Computed values

With DFT (PBEsol), we obtain for the (0001) surface plane of trigonal La2Pt6Zn in #164 (12.1 Å slab) a specific surface energy of 1.03 J/m2.